{"formula": "LiNbO3-type ZnTiO₃", "case": "temperature: 300", "xc": "DFT-r2SCAN", "τ_4ph⁻¹/τ_tot⁻¹ for heat-carrying modes (r2SCAN-BTE, T = 300 K) [%]": 11, "thermal-conductivity-weighted median phonon mean free path at 300 K from r2SCAN BTE calculations [nm]": 34.2}
{"formula": "tetragonal Cs₂SrI₄", "sg": "I4/mmm", "xc": "r2SCAN+rVV10", "average volume per atom [Å³ per atom]": 54.3}